Calculated properties

[r2SCAN meta-GGA] ordered DySe0.25S0.75 (P6_3/mmc): equilibrium crystal shape (ECS) elongation = 1.1, Wulff shape flatness = 1, percentage area of the main crystallographic form in the equilibrium habit = 45 %, area-weighted mean surface energy from the Wulff construction = 0.96 J/m², formation energy of a 5 nm nanoparticle = -2.050 eV per atom, Wadell sphericity of the Wulff polyhedron = 0.95
[r2SCAN meta-GGA] Hf5N4 (P-3m1): equilibrium crystal shape (ECS) elongation = 1.07, Wulff shape flatness = 1, percentage area of the main crystallographic form in the equilibrium habit = 96.3 %, area-weighted mean surface energy from the Wulff construction = 1.73 J/m², formation energy of a 5 nm nanoparticle = -1.521 eV per atom, Wadell sphericity of the Wulff polyhedron = 0.82
[r2SCAN meta-GGA] TiWB (Cmcm): equilibrium crystal shape (ECS) elongation = 1.04, Wulff shape flatness = 1.02, percentage area of the main crystallographic form in the equilibrium habit = 33 %, area-weighted mean surface energy from the Wulff construction = 3.282 J/m², formation energy of a 5 nm nanoparticle = -0.293 eV per atom, Wadell sphericity of the Wulff polyhedron = 0.96
[r²SCAN+D4] As2Se (P-3m1): equilibrium crystal shape (ECS) elongation = 1, percentage area of the main crystallographic form in the equilibrium habit = 57 %, Wadell sphericity of the Wulff polyhedron = 0.77
[r²SCAN+rVV10] Zr5Sb3 (Pnma): equilibrium crystal shape (ECS) elongation = 1.08, Wulff shape flatness = 1.1, percentage area of the main crystallographic form in the equilibrium habit = 25 %, area-weighted mean surface energy from the Wulff construction = 1.44 J/m², formation energy of a 5 nm nanoparticle = -0.545 eV per atom, Wadell sphericity of the Wulff polyhedron = 0.95
[r2SCAN meta-GGA] double perovskite NaBa2OsO6: equilibrium crystal shape (ECS) elongation = 1, Wulff shape flatness = 1, area-weighted mean surface energy from the Wulff construction = 0.749 J/m², formation energy of a 5 nm nanoparticle = -2.123 eV per atom
[r2SCAN meta-GGA] antiperovskite Ti3InC (Pm-3m): equilibrium crystal shape (ECS) elongation = 1, Wulff shape flatness = 1, percentage area of the main crystallographic form in the equilibrium habit = 60.9 %, area-weighted mean surface energy from the Wulff construction = 2.17 J/m², formation energy of a 5 nm nanoparticle = -0.380 eV per atom, Wadell sphericity of the Wulff polyhedron = 0.93
[r2SCAN meta-GGA] Y2IrO6 (P2_1/c): equilibrium crystal shape (ECS) elongation = 1.04, Wulff shape flatness = 1.12, percentage area of the main crystallographic form in the equilibrium habit = 44 %, area-weighted mean surface energy from the Wulff construction = 0.83 J/m², formation energy of a 5 nm nanoparticle = -2.375 eV per atom
[r²SCAN+rVV10] Li2SrSnTe4 (I-42m): equilibrium crystal shape (ECS) elongation = 1.21, Wulff shape flatness = 1, percentage area of the main crystallographic form in the equilibrium habit = 33 %, area-weighted mean surface energy from the Wulff construction = 0.424 J/m², formation energy of a 5 nm nanoparticle = -0.898 eV per atom, Wadell sphericity of the Wulff polyhedron = 0.94
[r2SCAN meta-GGA] Sr3Bi5 (Fdd2): equilibrium crystal shape (ECS) elongation = 1.06, Wulff shape flatness = 1.127, percentage area of the main crystallographic form in the equilibrium habit = 20 %, area-weighted mean surface energy from the Wulff construction = 0.39 J/m², formation energy of a 5 nm nanoparticle = -0.643 eV per atom, Wadell sphericity of the Wulff polyhedron = 0.95
[r²SCAN+rVV10] Sc6NiTe2 (P-62m): equilibrium crystal shape (ECS) elongation = 1.29, Wulff shape flatness = 1, percentage area of the main crystallographic form in the equilibrium habit = 51 %, area-weighted mean surface energy from the Wulff construction = 1.15 J/m², formation energy of a 5 nm nanoparticle = -0.562 eV per atom, Wadell sphericity of the Wulff polyhedron = 0.94
[r²SCAN+rVV10] InSn2Bi (I-42d): equilibrium crystal shape (ECS) elongation = 1, Wulff shape flatness = 1.04, area-weighted mean surface energy from the Wulff construction = 0.511 J/m², formation energy of a 5 nm nanoparticle = 0.231 eV per atom, Wadell sphericity of the Wulff polyhedron = 0.94
[r²SCAN+rVV10] NdScSb (I4/mmm): equilibrium crystal shape (ECS) elongation = 1, Wulff shape flatness = 1.172, percentage area of the main crystallographic form in the equilibrium habit = 42 %, area-weighted mean surface energy from the Wulff construction = 1.10 J/m², formation energy of a 5 nm nanoparticle = -0.796 eV per atom, Wadell sphericity of the Wulff polyhedron = 0.94
[r²SCAN+U] Ni2Mn3O8 (C2/m): equilibrium crystal shape (ECS) elongation = 1.011, Wulff shape flatness = 1.98, percentage area of the main crystallographic form in the equilibrium habit = 36 %, area-weighted mean surface energy from the Wulff construction = 1.14 J/m², formation energy of a 5 nm nanoparticle = -1.569 eV per atom, Wadell sphericity of the Wulff polyhedron = 0.86
[r2SCAN meta-GGA] AlRu2O6 (P321): equilibrium crystal shape (ECS) elongation = 1, Wulff shape flatness = 1.04, area-weighted mean surface energy from the Wulff construction = 1.514 J/m², formation energy of a 5 nm nanoparticle = -1.583 eV per atom, Wadell sphericity of the Wulff polyhedron = 0.94
[r2SCAN meta-GGA] Hf4N5 (I4/m): equilibrium crystal shape (ECS) elongation = 1.01, Wulff shape flatness = 1, percentage area of the main crystallographic form in the equilibrium habit = 61.1 %, area-weighted mean surface energy from the Wulff construction = 1.43 J/m², formation energy of a 5 nm nanoparticle = -1.693 eV per atom, Wadell sphericity of the Wulff polyhedron = 0.83
[r2SCAN meta-GGA] GdMnO3 (Pnma): equilibrium crystal shape (ECS) elongation = 1.04, Wulff shape flatness = 1.096, area-weighted mean surface energy from the Wulff construction = 1.23 J/m², formation energy of a 5 nm nanoparticle = -2.859 eV per atom, Wadell sphericity of the Wulff polyhedron = 0.92
[r²SCAN+rVV10] ordered Mg0.75Hg0.25Se (P-43m): equilibrium crystal shape (ECS) elongation = 1, Wulff shape flatness = 1, percentage area of the main crystallographic form in the equilibrium habit = 86 %, area-weighted mean surface energy from the Wulff construction = 0.56 J/m², formation energy of a 5 nm nanoparticle = -1.017 eV per atom, Wadell sphericity of the Wulff polyhedron = 0.93
[r²SCAN+rVV10] SrErF5 (C2/c): equilibrium crystal shape (ECS) elongation = 1.12, Wulff shape flatness = 1.12, percentage area of the main crystallographic form in the equilibrium habit = 22 %, area-weighted mean surface energy from the Wulff construction = 0.80 J/m², formation energy of a 5 nm nanoparticle = -4.397 eV per atom, Wadell sphericity of the Wulff polyhedron = 0.93
[r2SCAN meta-GGA] Hf6Al7 (R-3m): equilibrium crystal shape (ECS) elongation = 1, Wulff shape flatness = 1.048, percentage area of the main crystallographic form in the equilibrium habit = 25 %, area-weighted mean surface energy from the Wulff construction = 1.94 J/m², formation energy of a 5 nm nanoparticle = -0.218 eV per atom, Wadell sphericity of the Wulff polyhedron = 0.97
[r2SCAN meta-GGA] Zr3SiO8 (I-42m): equilibrium crystal shape (ECS) elongation = 1, Wulff shape flatness = 1.09, percentage area of the main crystallographic form in the equilibrium habit = 29 %, area-weighted mean surface energy from the Wulff construction = 1.52 J/m², formation energy of a 5 nm nanoparticle = -3.407 eV per atom, Wadell sphericity of the Wulff polyhedron = 0.96
[r2SCAN meta-GGA] LiBa4Sb3O12 (Im-3m) (remark: with most of the surface rearranged): equilibrium crystal shape (ECS) elongation = 1, Wulff shape flatness = 1, area-weighted mean surface energy from the Wulff construction = 1.11 J/m², formation energy of a 5 nm nanoparticle = -2.262 eV per atom, Wadell sphericity of the Wulff polyhedron = 0.961
[r²SCAN+rVV10] CaLa2In3 (P-3m1): equilibrium crystal shape (ECS) elongation = 1, Wulff shape flatness = 1, area-weighted mean surface energy from the Wulff construction = 0.896 J/m², formation energy of a 5 nm nanoparticle = -0.410 eV per atom, Wadell sphericity of the Wulff polyhedron = 0.93
[r2SCAN meta-GGA] Nb2MoRu (Fm-3m): equilibrium crystal shape (ECS) elongation = 1, Wulff shape flatness = 1, percentage area of the main crystallographic form in the equilibrium habit = 44 %, area-weighted mean surface energy from the Wulff construction = 2.857 J/m², formation energy of a 5 nm nanoparticle = 0.075 eV per atom, Wadell sphericity of the Wulff polyhedron = 0.97